Calculations on MnO4Pt (No. 12) with PBEsol+DMFT yield a largest persistent d-electron local moment in the paramagnet of 3.000 μB and a maximum equal-time d-shell moment of 3.190 μB.

Calculations on S5Te3V3Zr (No. 156) with PBEsol+DMFT yield a largest persistent d-electron local moment in the paramagnet of 0.665 μB, a maximum equal-time d-shell moment of 1.941 μB and a quasiparticle mass enhancement 1/Z of 1.556.

With PBEsol+DMFT, we obtain for CoCu4S7Si2 (No. 5) (remark: not the ground state) a largest persistent d-electron local moment in the paramagnet of 2.834 μB and a maximum equal-time d-shell moment of 2.876 μB.

With PBEsol+DMFT, we obtain for Au2Cu2Ni5 (No. 71) ((001) plane strained biaxially by -1%) a largest persistent d-electron local moment in the paramagnet of 0.329 μB, a maximum equal-time d-shell moment of 1.018 μB and a quasiparticle mass enhancement 1/Z of 2.339.

With PBEsol+DMFT, we obtain for CrHf2N4Nb (No. 119) (in the unit cell of CrTi2NbN4) a largest persistent d-electron local moment in the paramagnet of 2.278 μB and a maximum equal-time d-shell moment of 2.706 μB.

Calculations on Heusler NbCo2Al (Fm-3m) with PBEsol+DMFT yield a largest persistent d-electron local moment in the paramagnet of 0.549 μB, a maximum equal-time d-shell moment of 1.707 μB and a quasiparticle mass enhancement 1/Z of 1.999.

Calculations on In3Ti4W (No. 123) with PBEsol+DMFT yield a largest persistent d-electron local moment in the paramagnet of 0.323 μB, a maximum equal-time d-shell moment of 1.698 μB and a quasiparticle mass enhancement 1/Z of 1.239.

With PBEsol+DMFT, we obtain for CoSbTe (No. 31) a largest persistent d-electron local moment in the paramagnet of 0.105 μB, a maximum equal-time d-shell moment of 1.332 μB and a quasiparticle mass enhancement 1/Z of 1.250.